Computed values

Cd2Pt3 (P-3m1); r²SCAN; bulk resistivity × MFP, c direction: 15.87 10⁻¹⁶ Ω m²
Ag2LaSi2 (I4/mmm); r²SCAN; bulk resistivity × MFP, c direction: 19.51 10⁻¹⁶ Ω m²
ZnMg3Ca (I4mm); PBEsol; bulk resistivity × MFP, c direction: 10.42 10⁻¹⁶ Ω m²
Zn4ScLa (P6/mmm); r²SCAN; bulk resistivity × MFP, c direction: 18.65 10⁻¹⁶ Ω m²
Be5Sc (P6/mmm); r²SCAN; bulk resistivity × MFP, c direction: 11.72 10⁻¹⁶ Ω m²
ordered LaPtSb0.5P0.5 (P3m1); r²SCAN; bulk resistivity × MFP, c direction: 94.00 10⁻¹⁶ Ω m²
SrCu2 (I41/amd); PBEsol; bulk resistivity × MFP, c direction: 11.01 10⁻¹⁶ Ω m²
WAl (P4/nmm); AM05; bulk resistivity × MFP, c direction: 25.70 10⁻¹⁶ Ω m²